Computed values

wurtzite GaN [P63mc], Mn on Ga's site next to S on N's site, charge +1, spin 2, about Cs symmetry, nucleus: Ga with 4 N at 1.94 to 1.98 Å, 3.13 Å from the atom with the most spin, mean of 2 alike / PBEsol on HSE06 geometries (remark: the sign means little, as η is near 1) / e²qQ/h for ⁶⁹Ga: 8.22 MHz